Simulation summary

AgCuSn (space group No. 139) by PBEsol+D3(BJ) => heat of formation 0.00 eV atom⁻¹
BaRhIrSi₂ (space group No. 119) by LDA (remark: doubtful: it includes the strain energy of another functional's geometry) => heat of formation -0.83 eV atom⁻¹
copper monoselenide (CuSe) (space group No. 12) by OFR2 => heat of formation -0.12 eV atom⁻¹; vs observed: CuSe (α, P63/mmc): formation enthalpy -39.5 kJ/mol, or -0.205 eV/atom (298.15 K, direct synthesis calorimetry)
In₂Ga₂N₂AsSb (space group No. 5) by r²SCAN => heat of formation -0.13 eV atom⁻¹
CdSiO3 (space group R-3) by HSE => heat of formation -2.10 eV atom⁻¹; vs observed: CdSiO3 (phase not stated): formation enthalpy -271.06 kcal/mol (298 K)
Nb₄ZrC₄ (space group No. 87) by GGA-PBEsol => heat of formation -0.72 eV atom⁻¹
CaAu2GeS2Se2 (space group C2) by rev-vdW-DF2 => heat of formation -0.65 eV atom⁻¹
Rb₂PbBr₄ (space group No. 12) by SCAN (remark: doubtful: it includes the strain energy of another functional's geometry) => heat of formation -1.69 eV atom⁻¹
Hg₂GeTe₄ (space group No. 82) by GAM => heat of formation -0.05 eV atom⁻¹
CaSrSTe (space group R3m) by MS1 => heat of formation -2.00 eV atom⁻¹
Ti₂Ir₃CuSi₄ (space group No. 115) by OFR2 => heat of formation -0.61 eV atom⁻¹
Sr2CoTaO6 (space group Fm-3m) by HSE (remark: doubtful: it includes the strain energy of another functional's geometry) => heat of formation -2.72 eV atom⁻¹
Hf₃PdCoPtAl₃ (space group No. 174) by PET-OMat-S (machine-learned potential) => heat of formation -0.79 eV atom⁻¹
Zr₅Zn (space group No. 123) by WC => heat of formation -0.08 eV atom⁻¹
Ir₇Ga (space group No. 225) by r²SCAN => heat of formation -0.09 eV atom⁻¹
Mg₂IrCuO₆ (space group No. 146) by RPA@r²SCAN => heat of formation -1.51 eV atom⁻¹
ZrAlMoN3 (space group I4mm) by r²SCAN => heat of formation -1.16 eV atom⁻¹
Ti₄PbSiC₂ (space group No. 187) by PET-OMAD-S (machine-learned potential) => heat of formation -0.76 eV atom⁻¹
Ag₂CdSiSe₃Te (space group No. 8) by MACE-MPA-0 (machine-learned potential) => heat of formation -0.32 eV atom⁻¹
Cu₄CoAl₅ (space group No. 123) by GGA-PBEsol => heat of formation -0.28 eV atom⁻¹
BaBi₂ (space group No. 11) by BLYP => heat of formation -0.66 eV atom⁻¹
C₆H₂Cl₄ (space group No. 14) by mBEEF (remark: doubtful: it includes the strain energy of another functional's geometry) => heat of formation -0.15 eV atom⁻¹
Pd5Al (space group Pmmn) by MACE-MPA-0 (machine-learned potential) => heat of formation -0.43 eV atom⁻¹
Al₄Te₃Se₃ (space group No. 8) by GGA-PBEsol => heat of formation -0.60 eV atom⁻¹
Ni₆Au₂Sn₄BiSb (space group No. 1) by HSE (remark: doubtful: it includes the strain energy of another functional's geometry) => heat of formation -0.16 eV atom⁻¹
GeSc₂Te₄ (space group No. 160) by r²SCAN+rVV10 => heat of formation -0.99 eV atom⁻¹
C₁₂H₈Br₂CuN₄ (space group No. 2) by N12 (remark: doubtful: it includes the strain energy of another functional's geometry) => heat of formation 0.01 eV atom⁻¹
Al₆MoO₁₂ (space group No. 148) by rMS-RPBEl (remark: doubtful: it includes the strain energy of another functional's geometry) => heat of formation -2.49 eV atom⁻¹
Hf₄AuCuC₂ (space group No. 187) by GGA-PBEsol => heat of formation -0.62 eV atom⁻¹
IrPbTe₄ (space group No. 10) by HSE (remark: doubtful: it includes the strain energy of another functional's geometry) => heat of formation -0.23 eV atom⁻¹
Mn₃Pd₅ (space group No. 10) by r²SCAN => heat of formation -0.48 eV atom⁻¹
C₁₀H₁₅N₃O₈ (space group No. 1) by SevenNet-0+D3(BJ) (machine-learned potential) => heat of formation -0.63 eV atom⁻¹